Calculated properties

substitutional In at the Ti site 0.2 Å below the Si/Ti-terminated Ti$_{5}$Si$_{3}$(0001) surface by rev-vdW-DF2 (remark: this method missed its lab check on pure metals) -> ΔE for host + InH$_{3}$(g) → host with In in place of one Ti + 3/2 H$_{2}$(g) + Ti(s) -1.91 eV, segregation energy relative to the equivalent site 5.1 Å below the surface (negative if this site is favored) -1.63 eV